Formula; Space group; System; Functional; Remark; Result; experiment
K2BrCl; P4/mmm; neutral Li interstitial, 32-atom cell, from the pure elements; PBE; doubtful: it includes the strain energy of another functional's geometry; formation energy 1.79 eV; -
Te; Pm-3m; -; PBE; -; "unit-cell edge length a 3.201 Å; density ρ 6.460 g/cc; ⟨dNN⟩ 3.201 Å; minimum interatomic distance 3.201 Å"; Te (hexagonal (trigonal symmetry), P3121): density = 6.24 g/cm³ (298 K)
Cd4S3Se; Pmm2; neutral Cd vacancy (next to 4 S), 32-atom cell, from the pure elements; PBE; -; formation energy 3.95 eV; -
ThPd; Pnma; Ag substituting for Pd, 1 in 16; PET-OMat-S (machine-learned potential); -; substitutional energy 1.48 eV; -
ZnHgSe2; R3m; -; PBE+D3(BJ); doubtful: it includes the strain energy of another functional's geometry; ΔEf -0.37 eV per atom; -
MoTiN2; P-6m2; substitutional Nb impurity at the Ti site (NbTi), 11.1% Nb doping; r2SCAN; -; "unit-cell edge length a 2.866 Å; unit cell dimension c 5.587 Å; mean dopant–neighbour distance over the 6 closest atoms 2.201 Å; lattice volume change on a per-atom basis 0.613 %"; -
BiSbSTe2; R3m; 2D form, 3 monolayers; PBEsol+D3(BJ); doubtful; ionization potential (IP) 4.76 eV; -
TiHf2C3; Immm; (001) face, 14.3-Å-thick slab; PBE; -; density of states N(E) averaged over approximately EF ± 0.2 eV 0.270 states/eV per atom; -
WTa; Cmme; (010) face, 9.2-Å-thick slab; EAM (force field); -; specific surface energy 2.24 J/m^2; -
SnVS4; P2/m; 2D form, 1L nanosheet; PBE+D3(BJ); doubtful: the cell's symmetry or starting geometry may have kept it from a lower structure; "⟨dNN⟩ 2.415 Å; height difference Δz between the highest and lowest atoms 2.896 Å"; -
Sr2RuHfO6; I4/m; F substituting for O (4-fold site), 16.7% F; PBE; -; "net magnetic moment of the simulation cell (spin only) 1 μB; maximum local spin moment 0.726 μB"; -
ilmenite SnCdO3; R-3; (0001) face, 20.0-Å-thick slab; PBEsol; -; theoretical band-gap energy 1.33 eV; bulk SnCdO3 (ilmenite, R-3): band gap = 3.07 eV
TiZrN2; P-6m2; neutral interstitial O (O_i), pure-element reservoirs, 36-atom supercell; PBE; doubtful: it includes the strain energy of another functional's geometry; formation energy 0.64 eV; -
Sc2O3; -; (0001) slab, about 7 Å thick, with selenium in place of the outermost oxygen; rSCAN; -; density of states N(E) averaged over approximately EF ± 0.2 eV 0.600 states/eV per atom; -
Sc4AlInN6; Cmmm; -; PBE; doubtful; electron effective mass 0.28 mₑ; -
CuSe2; Pnnm; (010) surface, 12.2 Å film; PBE; doubtful: it includes the strain energy of another functional's geometry; specific surface energy 0.07 J/m^2; -